Computed values

gaseous Co(NMe2)2, name: bis(dimethylamido)cobalt by B2GP-PLYP-D3(BJ)//ωB97X-D3(BJ) (remark: not checked against measurements) -> vertical ionization energy 7.15 eV
amorphous indium gallium zinc oxide with an atomic ratio of In:Ga:Zn = 2:2:1, In atom (bonded to 5 O at 2.01 to 2.32 Å), melt-quench model no. 7, without defects by r2SCAN (remark: such values missed their lab check, which had only other elements; a learned potential made the glass; the sign means little, as η is near 1) -> quadrupole coupling C_Q of ¹¹⁵In -247 MHz, field-gradient asymmetry η 0.92
amorphous indium gallium zinc oxide with an atomic ratio of In:Ga:Zn = 1:1:2, Zn atom (bonded to 4 O; 3.60 Å from the defect) at an O vacancy holding two H (charge +2; as one H on metal and a hydroxyl; the missing O was bonded to 2 In and 2 Zn; nearest metals In at 2.0 Å, Zn at 2.5 Å, In at 2.8 Å, Zn at 3.1 Å and Zn at 3.5 Å) by r2SCAN (remark: such values missed their lab check; a learned potential made the glass) -> quadrupole coupling C_Q of ⁶⁷Zn 19.7 MHz, field-gradient asymmetry η 0.14
In3AlAs4 (P-43m), Zn on Al's site, an ordered alloy, with the pure elements as reservoirs by rev-vdW-DF2 with HSE06 band edges (remark: not checked against measurements) -> formation energy with Fermi level in mid gap 0.93 eV, most stable charge with Fermi level in mid gap -1 e
clean Ru(0001) surface, Hf(NO3)4 adsorbed on a full inhibitor layer of bis(dimethylamino)dimethylsilane (bound by SiMe2(NMe2)2 → SiC6H17N2* + ½ H2; 1.9 per nm²), slab cell with a surface area of 1.57 nm² by r2SCAN+rVV10 (remark: not checked against measurements; the inhibitors move aside, over an unknown barrier) -> molecular adsorption energy (negative if bound) -2.82 eV
Hf-substituted perovskite SrTiO3 (1 Hf on Ti sites per 4 formula units), epitaxial (110) film, 0% misfit strain, single-domain P1 phase, pseudocubic frame with a ≤ b, at 0 K and constant strain by PBEsol (remark: the same calculation in r2SCAN+rVV10 missed its lab check; a very soft mode makes the permittivity uncertain normal to the film; for one orientation of the dopants; the cell is polar, so this may be a frozen ferroelectric's response; omits the quantum motion that keeps real SrTiO3 non-polar) -> lowest principal static permittivity 54.0, middle principal static permittivity 80.4, highest principal static permittivity 102
a-InGaZnO4 (low density, 5.53 g/cc), O atom (bonded to 1 Ga and 2 Zn; 3.20 Å from the defect) at an O vacancy holding one H (charge -1; as H on metal; the missing O was bonded to 1 Ga and 2 Zn; nearest metals Zn at 1.8 Å, Zn at 2.5 Å, Ga at 2.7 Å, Zn at 3.4 Å and Ga at 3.8 Å) by LAK on r2SCAN geometries (remark: such values missed their lab check; a learned potential made the glass; metals trap two of the electrons, and in HSE06 such forms are almost never as stable as charge +1) -> quadrupole coupling C_Q of ¹⁷O 4.96 MHz
clean TiN (100) facet, MoOF4 adsorbed on a full inhibitor layer of aniline (bound by aniline → C6H6N* + ½ H2; 4.5 per nm²), less one molecule per cell,, slab cell with a surface area of 1.78 nm² by rev-vdW-DF2//r2SCAN+rVV10 (remark: not checked against measurements) -> molecular adsorption energy (negative if bound) -2.75 eV
BN (F-43m), substitutional Sc solute on the B site at a coherent (111) twin boundary, rotational twin, charge state 0 by HSE06 on r2SCAN geometries (remark: not checked against measurements) -> segregation energy (on the site nearest the fault plane, negative if bound) -0.123 eV, segregation energy (on the lowest site near the fault, negative if bound) -0.572 eV
the reaction Mo(cyclo[CCHCHCHCHCH])* → Mo* + cyclo[CCHCHCHCHCH]* on Si-terminated Mo3Si(110) by harmonic transition-state theory on RPBE//rev-vdW-DF2 (remark: no saddle was found on the path) -> log10 of the forward rate constant in s⁻¹ (200 °C) -1.6, log10 of the forward rate constant in s⁻¹ (300 °C) 1.2, log10 of the forward rate constant in s⁻¹ (400 °C) 3.2, log10 of the backward rate constant in s⁻¹ (300 °C, per site at unit coverages) 13.1
surface-bound HBr on silicon-terminated tetragonal MoSi2(112) by detailed balance with unit sticking on rev-vdW-DF2 (remark: this method missed its lab check on binding energies) -> log10 of the desorption rate constant in s⁻¹ (200 °C) 11.4, log10 of the desorption rate constant in s⁻¹ (300 °C) 11.9, log10 of the desorption rate constant in s⁻¹ (400 °C) 12.1
CuAl2 (I4/mcm), interstitial C by r2SCAN + defect scattering theory (remark: not checked against measurements) -> residual resistivity in the dilute limit (averaged over directions) 9.88 μΩ cm per at.%, residual resistivity in the dilute limit (along a) 9.91 μΩ cm per at.%, residual resistivity in the dilute limit (along c) 9.82 μΩ cm per at.%